Compound  System  Functional  Result
third transition state in the aqueous cleavage of the Si-N bond of Si(OH)3-N(SiH3)2 (a cluster model of silicon nitride) by water  3 further explicit waters, in pure water, associative path; at this point: Si-N breaks  ωB97M-V/SMD//B3LYP-D4  Si(central)–N(leaving) Wiberg index 0.22; charge of the central Si in Knizia's intrinsic atomic orbital scheme 1.89 e; IAO charge on the leaving N -1.12 e
the second intermediate in the aqueous cleavage of the Si-N bond of Si(NH2)3-NH2 (a cluster model of silicon nitride) by OH⁻ with N(CH3)4⁺  3 further explicit waters, etchant at 1 mol/L, its parts already together, associative path; at this point: adduct  ωB97M-V/SMD//B3LYP-D4  Si(central)–N(leaving) Wiberg index 0.29; charge of the central Si in Knizia's intrinsic atomic orbital scheme 1.72 e; IAO charge on the leaving N -0.78 e; new-bond Si–O Wiberg index 0.64
third transition state for Si–N bond cleavage by aqueous OH⁻ in the silicon nitride cluster model Si(OH)₂F-NHSiH₃  3 further explicit waters, etchant at 1 mol/L, associative path; at this point: H transfer  ωB97M-V/SMD//B3LYP-D4  Si(central)–N(leaving) Wiberg index 0.35; charge of the central Si in Knizia's intrinsic atomic orbital scheme 1.87 e; IAO charge on the leaving N -0.94 e
third transition state in the aqueous cleavage of the Si-N bond of SiF2-NH in the ring SiF2NH(SiH2NH)2 (a cluster model of silicon nitride) by HF2⁻  3 further explicit waters, etchant at 1 mol/L, associative path; at this point: Si-N breaks and H transfer  ωB97M-V/SMD//B3LYP-D4  Si(central)–N(leaving) Wiberg index 0.14; charge of the central Si in Knizia's intrinsic atomic orbital scheme 1.93 e; IAO charge on the leaving N -0.99 e
first transition state in the aqueous cleavage of the Si-N bond of Si(NH2)(OH)2-NH2 (a cluster model of silicon nitride) by water  3 further explicit waters, in pure water, associative path; at this point: Si-O forms  ωB97M-V/SMD//B3LYP-D4  Si(central)–N(leaving) Wiberg index 0.43; charge of the central Si in Knizia's intrinsic atomic orbital scheme 1.79 e; IAO charge on the leaving N -0.77 e; forming-bond Si–O Wiberg index 0.25
the sixth intermediate in the aqueous cleavage of the Si-N bond of Si(NH2)3-NH2 (a cluster model of silicon nitride) by H3PO4 with H3O⁺  3 further explicit waters, etchant at 1 mol/L, its parts already together, associative path; at this point: adduct  ωB97M-V/SMD//B3LYP-D4  Si(central)–N(leaving) Wiberg index 0.49; charge of the central Si in Knizia's intrinsic atomic orbital scheme 1.75 e; IAO charge on the leaving N -0.76 e
the first transition state in the aqueous cleavage of the Si-N bond of Si(NHSiH3)3-NH2 (a cluster model of silicon nitride) by water (helped by HF)  3 further explicit waters, etchant at 1 mol/L, associative path; at this point: Si-O forms and H transfer  ωB97M-V/SMD//B3LYP-D4  Si(central)–N(leaving) Wiberg index 0.52; charge of the central Si in Knizia's intrinsic atomic orbital scheme 1.73 e; IAO charge on the leaving N -0.77 e; forming-bond Si–O Wiberg index 0.19
the first intermediate in the aqueous cleavage of the Si-N bond of Si(NH2)2F-NHSiH3 (a cluster model of silicon nitride) by H2PO4⁻  3 further explicit waters, etchant at 1 mol/L, associative path; at this point: adduct  ωB97M-V/SMD//B3LYP-D4  Si(central)–N(leaving) Wiberg index 0.77; charge of the central Si in Knizia's intrinsic atomic orbital scheme 1.81 e; IAO charge on the leaving N -1.18 e; new-bond Si–O Wiberg index 0.63
second transition state in the aqueous cleavage of the Si-N bond of Si(NH2)-NH at a corner of the cage Si4(NH)6, whose other corners bear H (a cluster model of silicon nitride) by acid hydrolysis with H3O⁺  3 further explicit waters, etchant at 1 mol/L, associative path; at this point: Si-N breaks  ωB97M-V/SMD//B3LYP-D4  Si(central)–N(leaving) Wiberg index 0.25; charge of the central Si in Knizia's intrinsic atomic orbital scheme 1.73 e; IAO charge on the leaving N -0.97 e
second transition state in the aqueous cleavage of the Si-N bond of Si(NH2)2F-NHSiH3 (a cluster model of silicon nitride) by F⁻  no further explicit waters, etchant at 1 mol/L, associative path; at this point: Si-N breaks  ωB97M-V/SMD//B3LYP-D4  Si(central)–N(leaving) Wiberg index 0.06; charge of the central Si in Knizia's intrinsic atomic orbital scheme 1.94 e; IAO charge on the leaving N -1.31 e
second transition state in the aqueous cleavage of the Si-N bond of Si(NH2)2(OH)-NH2 (a cluster model of silicon nitride) by F⁻  3 further explicit waters, etchant at 1 mol/L, associative path; at this point: H transfer  ωB97M-V/SMD//B3LYP-D4  Si(central)–N(leaving) Wiberg index 0.54; charge of the central Si in Knizia's intrinsic atomic orbital scheme 1.79 e; IAO charge on the leaving N -0.91 e
sixth transition state in the aqueous cleavage of the Si-N bond of Si(NH2)2(OH)-NHSiH3 (a cluster model of silicon nitride) by water (helped by acetic acid)  3 further explicit waters, etchant at 1 mol/L, associative path; at this point: 2 H transfers  ωB97M-V/SMD//B3LYP-D4  Si(central)–N(leaving) Wiberg index 0.53; charge of the central Si in Knizia's intrinsic atomic orbital scheme 1.76 e; IAO charge on the leaving N -1.05 e